Calculated properties

When LiH2C5O4 (space group P-1, #2) is calculated with r²SCAN, the mean Bader charge (Li) is 0.91 e, the mean Bader charge (H) is 0.39 e, the mean Bader charge (C) is 0.69 e and the mean Bader charge (O) is -1.28 e.

When Zr3NbAl2 (space group P-3m1, #164) is calculated with r²SCAN, the mean Bader charge (Zr) is 0.86 e, the mean Bader charge (Nb) is -0.35 e and the mean Bader charge (Al) is -1.12 e.

We ran r2SCAN+rVV10 on Ta3VMoSe10 (space group R3m) and found that its quadrupole coupling size (Mo) is 4.35 MHz and its highest NQR line (Mo) is 1.31 MHz.

When Sc4Hf2Zr (space group Immm, #71) is calculated with r²SCAN, the magnetisation is 0.072 T and the spin polarisation at Fermi level is -8 %.

We ran r²SCAN on Na2CdF4 (space group Pbam, #55) and found that its hole mass (along b) is 4.1 m_e, its hole mass (along c) is 7.3 m_e and its hole mass (along a) is 17 m_e.

When Yb2Pt (space group Pnma, #62) is calculated with r²SCAN, the energy of formation is -1.0 eV/atom.

We ran r2SCAN+rVV10 on C12H9BrN4O (space group P-1, #2) and found that its distance to the next valence band is 0.04 eV.

When La2Rh2Sb (space group P4/mbm, #127) is calculated with r²SCAN, the interband ε2 (3 eV) is 15 and the interband ε2 (5 eV) is 9.1.